DFT results

formula, space group, system, functional, remark, result
NiAl (nickel monoaluminide), Pm-3m, under [100] uniaxial tensile stress, r2SCAN meta-GGA, -, "transverse strain (along [010], at 15% tensile strain) -5.5 %; transverse strain (along [010], at 17.5% tensile strain) -6.3 %; transverse strain (along [010], at 20% tensile strain) -7.1 %; transverse strain (along [010], at 22.5% tensile strain) -7.9 %; transverse strain (along [010], at 25% tensile strain) -8.5 %; transverse strain (along [010], at 27.5% tensile strain) -9.1 %"
Si (silicon), Fd-3m, "ordered alloy formed by replacing 1 out of every 8 Si atoms with C, neutral Si7C supercell, space group P-43m, uniaxial tension along [111], all other stress components relaxed", r2SCAN meta-GGA, -, "transverse strain (along [1-10], at 12.5% tensile strain) -1.5 %; transverse strain (along [1-10], at 13.1% tensile strain) -1.5 %; transverse strain (along [1-10], at 13.8% tensile strain) -1.5 %; transverse strain (along [1-10], at 15% tensile strain) -1.4 %"
AlN (aluminum nitride), P63mc, "ordered alloy formed by replacing 1 out of every 8 Al atoms with Fe, hexagonal wurtzite, P3m1-symmetric Al7FeN8 cell with no net charge, stretched along [0001], free of lateral and shear stress", r2SCAN meta-GGA, -, "transverse strain (perpendicular to the load and to [2-1-10], at 1% tensile strain) -0.2 %; transverse strain (perpendicular to the load and to [2-1-10], at 2.5% tensile strain) -0.5 %; transverse strain (perpendicular to the load and to [2-1-10], at 5% tensile strain) -0.9 %; transverse strain (perpendicular to the load and to [2-1-10], at 7.5% tensile strain) -1.2 %; transverse strain (perpendicular to the load and to [2-1-10], at 10% tensile strain) -1.4 %; transverse strain (perpendicular to the load and to [2-1-10], at 12.5% tensile strain) -1.6 %"
Ge, Fd-3m, "ordered alloy with Sn on 1 of 2 Ge sites, neutral GeSn cell of symmetry F-43m, in tension along [111], other stresses relaxed", r2SCAN meta-GGA, -, "transverse strain (along [1-10], at 1% tensile strain) -0.2 %; transverse strain (along [1-10], at 2.5% tensile strain) -0.4 %; transverse strain (along [1-10], at 5% tensile strain) -0.7 %; transverse strain (along [1-10], at 7.5% tensile strain) -1.0 %; transverse strain (along [1-10], at 10% tensile strain) -1.3 %; transverse strain (along [1-10], at 12.5% tensile strain) -1.5 %"
Ta (tantalum), Im-3m, "uniaxial tension along [111] superimposed on a constant hydrostatic tensile stress of 2 GPa, other stress components relaxed, stress and strain relative to the hydrostatic state", r2SCAN meta-GGA, the structure may change to another form before the highest stress, "transverse strain (along [1-10], at 9.4% tensile strain) -3.1 %; transverse strain (along [1-10], at 10% tensile strain) -3.4 %; transverse strain (along [1-10], at 12.5% tensile strain) -4.1 %; transverse strain (along [1-10], at 15% tensile strain) -4.7 %; transverse strain (along [1-10], at 17.5% tensile strain) -5.2 %"
LiTaO3, R3c, "LiNbO3-type structure, in tension along [2-1-10], other stresses relaxed", r2SCAN meta-GGA, -, "transverse strain (along [01-10], at 1% tensile strain) -0.1 %; transverse strain (along [01-10], at 2.5% tensile strain) -0.2 %; transverse strain (along [01-10], at 5% tensile strain) -0.3 %; transverse strain (along [01-10], at 7.5% tensile strain) -0.4 %; transverse strain (along [01-10], at 8.1% tensile strain) -0.4 %; transverse strain (along [01-10], at 8.8% tensile strain) -0.3 %"
Al2O3 (alumina), R-3c, "corundum-type, under uniaxial compressive stress along [2-1-10]", r2SCAN meta-GGA, -, "transverse strain (perpendicular to the load and to [01-10], at 0.8% compressive strain) 0.1 %; transverse strain (perpendicular to the load and to [01-10], at 2% compressive strain) 0.4 %; transverse strain (perpendicular to the load and to [01-10], at 4% compressive strain) 0.7 %; transverse strain (perpendicular to the load and to [01-10], at 6% compressive strain) 1.2 %; transverse strain (perpendicular to the load and to [01-10], at 8% compressive strain) 1.6 %; transverse strain (perpendicular to the load and to [01-10], at 10% compressive strain) 2.2 %"
Ru (ruthenium), P63/mmc, "compression ∥ [2-1-10], all other σij = 0", r2SCAN meta-GGA, past the first instability in r2SCAN, "transverse strain (along [0001], at 14% compressive strain) 4.1 %; transverse strain (along [0001], at 15.3% compressive strain) 5.1 %; transverse strain (along [0001], at 16% compressive strain) 5.8 %; transverse strain (along [0001], at 16.2% compressive strain) 6.1 %; transverse strain (along [0001], at 16.5% compressive strain) 6.5 %; transverse strain (along [0001], at 17% compressive strain) 7.1 %"
RuAl (ruthenium aluminide), Pm-3m, "relaxed [111] tensile loading at a fixed hydrostatic pressure of 4 GPa, with the pressurized crystal as the stress and strain reference", r2SCAN meta-GGA, "run without spin, though a magnetic state lies lower at the highest stress", "transverse strain (perpendicular to the load and to [1-10], at 1% tensile strain) -0.3 %; transverse strain (perpendicular to the load and to [1-10], at 2.5% tensile strain) -0.6 %; transverse strain (perpendicular to the load and to [1-10], at 5% tensile strain) -1.2 %; transverse strain (perpendicular to the load and to [1-10], at 7.5% tensile strain) -1.9 %; transverse strain (perpendicular to the load and to [1-10], at 10% tensile strain) -2.4 %; transverse strain (perpendicular to the load and to [1-10], at 12.5% tensile strain) -3.1 %"
InP, F-43m, "under a constant hydrostatic pressure of 4 GPa, in tension along [111], other stresses relaxed, stress and strain counted from the hydrostatic state", r2SCAN meta-GGA, -, "transverse strain (along [1-10], at 15% tensile strain) -2.9 %"
C (carbon), Fd-3m, "relaxed [111] tensile loading at a fixed hydrostatic pressure of 8 GPa, with the pressurized crystal as the stress and strain reference", r2SCAN meta-GGA, -, "transverse strain (along [1-10], at 1% tensile strain) -0.1 %; transverse strain (along [1-10], at 2.5% tensile strain) -0.1 %; transverse strain (along [1-10], at 5% tensile strain) -0.2 %; transverse strain (along [1-10], at 7.5% tensile strain) -0.3 %; transverse strain (along [1-10], at 10% tensile strain) -0.4 %; transverse strain (along [1-10], at 12.5% tensile strain) -0.5 %"
Al (aluminum), Fm-3m, "uniaxial tension along [100] superimposed on a constant hydrostatic tensile stress of 2 GPa, other stress components relaxed, stress and strain relative to the hydrostatic state", r2SCAN meta-GGA, past the first instability in r2SCAN, "transverse strain (along [010], at 20% tensile strain) -3.5 %; transverse strain (along [010], at 22.5% tensile strain) -3.6 %; transverse strain (along [010], at 25% tensile strain) -3.7 %; transverse strain (along [010], at 27.5% tensile strain) -3.8 %; transverse strain (along [010], at 30% tensile strain) -4.0 %; transverse strain (along [010], at 32.5% tensile strain) -4.1 %"